Simulation summary

At the r2SCAN level, V2Si4O13 (P1) shows a shear modulus G of 16 GPa and a Young modulus of 36 GPa.
According to PBEsol, the (0001) surface of YPd2Ga (P63/mmc) has a surface energy per unit area of 1.43 J/m2.
At the r2SCAN level, ZnBeScAlO₅ (Pc, No. 7) shows a V/N of 9.9 Å³ per atom.
According to r2SCAN, the (011̄5) facet of Cd₉In₁₄GeS₃₂ (R3m, No. 160) has a surface energy per unit area of 0.48 J/m2.
At the r2SCAN level, Ir₂B (Pnnm, No. 58) shows a bulk modulus B of 310 GPa.
At the r2SCAN level, CsZr₉Se₁₂ (P6̄2m, No. 189) shows a V/N of 26.4 Å³ per atom.
According to r2SCAN+rVV10, CdZn4Te5 (R3m) has a mass per unit volume of 5.70 g/cm3, a decomposition energy ΔE_d (compound minus competing phases) of 12 meV atom⁻¹ and a cohesive energy E_c of 2.56 eV atom⁻¹.
According to PBEsol, Mo2Si (P4/nmm) has a V/N of 14.3 Å³ per atom.
According to r2SCAN+U, MnFeVSb₂(PO₄)₆ (P1, No. 1) has a shear modulus G of 41 GPa and a Young modulus of 99 GPa.
According to r2SCAN, the (010) surface of ZnGeO3 (C2/c) has an IP of 7.50 eV.
According to r2SCAN, Na₄Mg₄RhBi₃ (C2/m, No. 12) has a magnetization M of 0.00 μ_B/atom.
At the PBEsol level, the (110) facet of ordered Hf₀.₅Zr₀.₅Fe₂Si (P4/mmm, No. 123) (without spin polarization) (remark: may be polar) shows a surface energy per unit area of 2.77 J/m2.